Calculated properties

Within B3LYP-D4/C-PCM with 12 explicit outer waters, [Rh(NH3)(H2O)5]³⁺ in aqueous solution (octahedral coordination, spin singlet) is found to have a mean Rh–N(ammine) distance of 2.033 Å, a ⟨r(Rh–OH2)⟩ of 2.059 Å, a number of solute–H···OH₂ hydrogen bonds to the outer waters of 10 and a hydrogen-bond number N_HB (donor: outer waters, acceptor: solute) of 1.